Simulation summary

Formula & Symmetry & Theory & ε_inf & Refractive index & Birefringence Δn & Reflectance R (hν < Eg) & Electronic dipole polarizability [Å³ per formula unit] \\
\hline
Rb2AgNbS4 & Fddd & HSE06 & 3.91 & 1.98 & 0.273 & 0.108 & 27.2 \\